Calculated properties

1. Cl at the coincidence interface between Cu(111) and bcc Ta(110), areal solute density 1/0.78 nm⁻², commensurate 14:10 surface cells, θ = 10.2°, ε(Ta) = 3.1%, -2.7%: RPBE (remark: the same calculation in r2SCAN missed its lab check; an idealized interface, with no sites tried inside the Ta; the conductor would break within itself first) Rice-Wang strengthening energy per solute atom (positive = strengthening, negative = embrittling), solute remaining on the Ta surface -3.71 eV
2. substitutional As on one Si site 1.5 Å below the Si-terminated CoSi2(111) surface: rev-vdW-DF2 height h of As above the top atoms of the bare surface -1.44 angstrom, As offset from the lattice site 0.02 angstrom, As–Co nearest-neighbour distance 2.33 angstrom, As–Si nearest-neighbour distance 2.71 angstrom, atoms-in-molecules (AIM) charge of arsenic -0.13 e, Δr_max (host atoms) 0.10 angstrom
3. the reaction CHNH* → CNH* + H* on Ni(111): harmonic transition-state theory on rev-vdW-DF2 (remark: this method missed its lab check on barriers) 200 °C forward rate constant, log10(k/s⁻¹) 6.7, 300 °C forward rate constant, log10(k/s⁻¹) 8.0, 400 °C forward rate constant, log10(k/s⁻¹) 8.9, log10(k_rev/s⁻¹) at 300 °C, per site at unit coverages 3.9
4. a-Si3N4 with 4.3 NH2/nm² and 4.3 NH/nm², reaction N-H* + HfCl4 → N-HfCl3* + HCl at a full inhibitor layer of 1,2-ethanedithiol (bound by ethanedithiol + NH2* → C2H5S2* + NH3; 3.4 per nm²), in-plane cell area 1.16 nm², pressure of the gas 10 Pa: transition-state theory on optB88-vdW//r2SCAN+rVV10 (remark: not checked against measurements; from a constrained structure, not a true saddle; its edge-sharing tetrahedra may be unusually reactive; one patch of a glass that a learned potential made; the reference layer relaxed to a lower form; the slab has a lower form; with estimated vibrations) log10 of the rate constant from the adsorbed state in s⁻¹ at 250 °C -6.3
5. 4H-silicon carbide [P6_3mc], substitutional lithium on the carbon site, 4H, [Li_C(k)] = 1×10²⁰ cm⁻³, q = +3, Li atom relaxed off-site, akin to an interstitial–vacancy complex, electron–phonon scattering not included: r2SCAN + T-matrix and Boltzmann transport (remark: this method missed its lab check on dopants that give free carriers) average phonon-defect scattering rate at 2 THz due to the mass difference only 0.0023 ns⁻¹, average phonon-defect scattering rate at 3 THz due to the mass difference only 0.011 ns⁻¹, average phonon-defect scattering rate at 4 THz due to the mass difference only 0.036 ns⁻¹, average phonon-defect scattering rate at 6 THz due to the mass difference only 0.19 ns⁻¹, average phonon-defect scattering rate at 8 THz due to the mass difference only 0.71 ns⁻¹, average phonon-defect scattering rate at 12 THz due to the mass difference only 1.4 ns⁻¹
6. amorphous gallium zinc oxide with an atomic Ga:Zn ratio of 2:1, O atom (bonded to 2 Ga and 1 Zn at 1.85 to 1.99 Å), undefected host, quenched structure no. 2: r2SCAN with semicore states (remark: such values missed their lab check; a learned potential made the glass) ¹⁷O C_Q 5.41 MHz
7. gas-phase electron–AlCl2Br collision process yielding the AlClBr⁺ fragment ion, a neutral Cl atom and 2 free electrons: r2SCAN-D4//ωB97X-D3(BJ) (remark: not checked against measurements) 0 K thermochemical limit for the reaction 12.64 eV
8. reaction Mo(C6H6)* → Mo(cyclo[CCHCHCHCHCH])* + H* on Mo(110): harmonic transition-state theory on RPBE//rev-vdW-DF2 200 °C forward rate constant, log10(k/s⁻¹) 4.9, 300 °C forward rate constant, log10(k/s⁻¹) 6.4, 400 °C forward rate constant, log10(k/s⁻¹) 7.5, log10(k_rev/s⁻¹) at 300 °C, per site at unit coverages 2.4
9. antipolar orthorhombic (Pbca) HfO2 with Ce on 12.5% of the cation sites, with the dopants filling adjacent cation planes in turn, normal to the polar phase's a axis, relaxed lattice, Hf28Ce4O64 simulation cell: HSE06 on r2SCAN+rVV10 geometries (remark: not checked against measurements) ΔE_HOMO relative to the polar Pca2_1 phase, aligned at the anions -0.07 eV, conduction band edge relative to that of the polar Pca21 phase, with levels aligned at the anions -0.03 eV
10. β-gallium oxide, substitutional magnesium on the gallium site, ground-state structure at each charge state q: DD-r2SCAN (remark: not checked against measurements) relaxation volume of the defect with charge 0 4.1 Å³
11. Σ5 (310)[001] symmetric tilt coincidence-site-lattice boundary in CsCl-type RhAl with P occupying the Rh site, solute coverage of one atom per 0.84 nm²: r2SCAN meta-GGA (remark: not checked against measurements) change in Griffith work of interfacial separation per solute atom (Rice-Wang, negative if embrittling), solute at the energetically preferred site on either fracture surface -1.61 eV, change in the Griffith work of interfacial separation due to the solute (most stable site on either fracture surface) -0.31 J m-2, solute segregation energy to the free surface of RhAl, substitutional bulk reference, most favourable site on either fracture surface (negative favours segregation) -4.22 eV
12. amorphous indium gallium oxide with an atomic In:Ga ratio of 2:1, In atom (bonded to 6 O; to 5 O without the defect; 3.72 Å from the defect) at an O vacancy holding one H (charge +1; as H on metal; the missing O was bonded to 1 In and 2 Ga; nearest metals Ga at 2.1 Å, Ga at 2.5 Å, In at 3.1 Å, Ga at 3.2 Å and Ga at 3.6 Å): r2SCAN meta-GGA (remark: such values missed their lab check, which had only other elements; a learned potential made the glass) ¹¹⁵In nuclear quadrupole coupling constant (C_Q) -190 MHz, electric-field-gradient (EFG) asymmetry η 0.44
13. cyclo[CCHCHCHCH]* + O* → cyclo[CCCHCHCH]* + OH* on Rh(211): rev-vdW-DF2 (remark: not checked against measurements) energy of reaction with all species adsorbed separately 0.12 eV
14. F adsorbed on clean Cu(111), coverage 13.7 nm⁻², removal of one surface atom as CuF2(g), surface unit cell of 0.66 nm²: rev-vdW-DF2//r2SCAN+rVV10 (remark: not checked against measurements; a rebuilt layer, which a real surface needn't reach; an upper bound) energy of removal at the most favourable site found, using surface ligands where any are needed 2.86 eV
15. acetylacetone (enol) adsorbed on chlorinated rutile TiO2(110), with 2.6 terminal Cl and 2.6 bridging Cl per nm², molecular adsorption, coverage 0.87 nm⁻²: r2SCAN+rVV10 shortest bond from adsorbate O to surface Ti 1.95 angstrom, minimum H-bond length, adsorbate O-H···Cl (H···acceptor distance) 1.93 angstrom, largest change in d(O–H) from the free to the adsorbed molecule -0.029 angstrom, largest change in d(C–O) from the free to the adsorbed molecule 0.015 angstrom, largest C-C bond length change upon adsorption -0.012 angstrom
16. bare TiN(100), reaction Ru(PhEt)(Et-chd) → Ru(PhEt)* + Et-chd* (Ru(PhEt)(Et-chd) = (1-ethyl-1,4-cyclohexadiene)(ethylbenzene)ruthenium) at a full inhibitor layer of bis(dimethylamino)dimethylsilane (bound by SiMe2(NMe2)2 → SiC4H12N* + C2H6N*; 1.1 per nm²), 1.78 nm² cell: optB88-vdW//r2SCAN+rVV10 (remark: not checked against measurements; a spectator ligand has slipped on or left its metal) final-state energy with products adsorbed, relative to reactants at infinite separation -0.82 eV
17. rutile-phase TiO2 containing 1 Zn and 1 W in place of Ti atoms per 8 formula units, stress-free Cm structure, most stable atomic arrangement found, ideal rutile cell setting (a ≤ b): r2SCAN+rVV10 (remark: not checked against measurements; functionals give different space groups; the cell is polar, so this may be a frozen ferroelectric's response; undoped rutile TiO2 comes out much too soft; includes local shifts around the defects) polarization estimated from nominal ionic charges 9.1 μC/cm²
18. free pair of neutral gold atoms, lowest state identified, atoms colliding head-on, vs. initial relative kinetic energy: scalar-relativistic PBE0 (remark: not checked against measurements) minimum approach distance at an energy of 1000 eV 0.792 angstrom, minimum approach distance at an energy of 3000 eV 0.596 angstrom
19. gas-phase dissociation BMe(OMe)2 → BMe(OMe) + OCH3: ωB97M-V//ωB97X-D3(BJ) (remark: not checked against measurements) dissociation energy at 0 K 5.76 eV
20. gas-phase reaction [AlMe2(NH2)]2 → 2 AlMe2(NH2): r2SCAN-D4//PBE0-D3(BJ) (remark: not checked against measurements) dissociation enthalpy (T = 298 K) 238.0 kJ/mol
21. a-InGaZnO4 (cooling rate 3 K/ps), In atom (bonded to 5 O and 1 H; to 6 O without the defect; 1.96 Å from the defect) at an O vacancy holding two H (charge +2; as one H on metal and a hydroxyl; the missing O was bonded to 2 In and 1 Zn; nearest metals In at 2.1 Å, Zn at 2.1 Å, In at 2.2 Å, Ga at 2.9 Å and Zn at 3.4 Å): r2SCAN meta-GGA (remark: such values missed their lab check, which had only other elements; a learned potential made the glass; the sign means little, as η is near 1) ¹¹⁵In nuclear quadrupole coupling constant (C_Q) 177 MHz, electric-field-gradient (EFG) asymmetry η 0.91
22. IrF3* on Si-terminated IrSi(011) (setting with b < a < c): RPBE//rev-vdW-DF2 (remark: the same calculation in rev-vdW-DF2 missed its lab check; some starts fell apart, so it may be short-lived) chemisorption or physisorption energy (negative if bound) -4.13 eV, E_f [reference phases: Ir(s), HF(g), H2(g)] 0.79 eV
23. a-In–Ga–Zn–O with cation ratio In:Ga:Zn = 1:3:2, O atom (bonded to 1 In, 1 Ga and 2 Zn; 3.68 Å from the defect) at an O vacancy holding two H (charge +2; as one H on metal and a hydroxyl; the missing O was bonded to 2 Ga and 1 Zn; nearest metals Ga at 1.7 Å, Zn at 1.9 Å, Ga at 2.5 Å, Ga at 3.1 Å and In at 3.5 Å): r2SCAN meta-GGA (remark: not checked against measurements; a learned potential made the glass; without the cell's charged background, about 0.2 eV higher per unit of positive charge; with the core hole its sign may differ) initial-state ΔBE(O 1s) vs. the O mean in the defect-free film 0.70 eV, initial-state O 1s core-level binding energy shift relative to the same atom in the defect-free structure 0.44 eV
24. cleavage of hydrogen from surface-bound CNH2, with CNH and H both staying adsorbed, on Al3Ta(110) terminated by aluminum: harmonic transition-state theory on optB88-vdW//rev-vdW-DF2 (remark: the same calculation in rev-vdW-DF2 missed its lab check on barriers; a lower minimum than the products' lies just after the saddle) log10(k_rev/s⁻¹) at 300 °C, per site at unit coverages 5.0